{"formula": "cubic spinel Zn₂GeO₄", "xc": "r2SCAN", "net moment [μB per atom]": 0.00}
{"formula": "Cs1 Cu3 Dy2 S5", "sg": "Cmcm", "xc": "r²SCAN+rVV10", "remark": "4f moments left out", "net moment [μB per atom]": 0.00}
{"formula": "Cu4 K1 S3", "sg": "P4/mmm", "xc": "r2SCAN", "net moment [μB per atom]": 0.00}
{"formula": "B2 Co1 Fe1", "sg": "Pmc2₁", "xc": "r2SCAN", "remark": "the magnetic order is undecided", "net moment [μB per atom]": 0.00}
{"formula": "Cr1 Ge1 O6 Sb1", "sg": "P4₂nm", "xc": "r²SCAN+U", "net moment [μB per atom]": 0.00}
{"formula": "Cu2 S1 Sn1 Te2", "sg": "Cmc2₁", "xc": "r2SCAN", "net moment [μB per atom]": 0.00}
{"formula": "Ni4 Sb1", "sg": "I4/m", "xc": "r2SCAN", "net moment [μB per atom]": 0.00}
{"formula": "La8GeAs5", "sg": "I-4", "xc": "r²SCAN+rVV10", "net moment [μB per atom]": 0.00}
{"formula": "Cu1 Hf5 Sn3", "sg": "P6₃/mcm", "xc": "PBEsol", "net moment [μB per atom]": 0.00}
{"formula": "B4 Ga3 Nd1 O12", "sg": "R32", "xc": "r²SCAN+rVV10", "remark": "4f moments left out", "net moment [μB per atom]": 0.00}
{"formula": "bonaccordite (Ni₂FeO₂(BO₃))", "xc": "r²SCAN+U", "net moment [μB per atom]": 0.33}
{"formula": "SmAu3Al7", "sg": "R-3c", "xc": "r2SCAN", "remark": "4f moments left out", "net moment [μB per atom]": 0.00}